Q: What does r²SCAN give for a (021) slab of Ga8Nb7SbO32 (space group Cm)?
A: The surface energy is 0.9 J/m2.

Q: What does r²SCAN give for LiRuIn2 (space group Fm-3m)?
A: The net moment is 0.0 μB/atom.

Task: estimate the r²SCAN result for the (10-17) surface of Cu6Ge (space group R-3m).
Answer: surface energy 1.4 J/m2

Task: estimate the r2SCAN, against HSE06's band edges result for Zr on Ta's site in M'-YTaO4 (space group P2/c).
Answer: defect's donor level, below the conduction-band bottom 4.73 eV, defect's acceptor level, above the valence-band top 1.12 eV and defect's deepest level, from the nearer band edge 1.12 eV

Task: estimate the HSE result for zinc-blende beryllium polonide.
Answer: calculated least direct gap 2.44 eV

Q: What does HSE give for AgMg2InSe4 (space group Pmn21)?
A: The calculated band gap is 2.3 eV.

Q: What does r²SCAN give for Er2GaS (space group Cmcm)?
A: The shear modulus is 58 GPa and the Young's modulus is 142 GPa.

Task: estimate the r²SCAN result for Rh2CdSn (space group Fm-3m).
Answer: energy of formation -0.4 eV/atom

Task: estimate the r²SCAN result for the (10-1) surface of MgNiSi2 (space group P21/m) (no spin).
Answer: surface energy 1.1 J/m2

Task: estimate the r2SCAN+rVV10, without spin-orbit coupling, averaged at 300 K, over all directions result for SnTeS (space group P21/c).
Answer: mean hole mass 0.97 mₑ

Q: What does BEEF-vdW, on RPBE's structures give for the (11-22) surface of Sc5Sb3S (space group P63/mcm)?
A: The adsorption energy of O by BEEF-vdW is -3.31 eV.

Q: What does HSE give for Ba(IO3)2·H2O (space group C2/c)?
A: The calculated least direct gap is 5.21 eV.